| Compound | Case | Method | Remark | net atomic charge from Bader analysis of the Si atom about to be kicked [e] | Mean Bader charge on the bonded Si neighbors before the kick [e] |
|---|---|---|---|---|---|
| HCl-modified H-Si(110) (originally one H on each top Si, 0.8 HCl/nm² added) | recoil ejection of SiCl from the surface, kick along the outward normal to the group SiCl as a whole, which has 3 Si-Si bonds to the surface and whose Si lies 2.59 Å below the highest atom, 1.25 nm² cell at 0 K | r2SCAN | Bader's method divides the host's own bonds unreliably | 0.57 | 0.48 |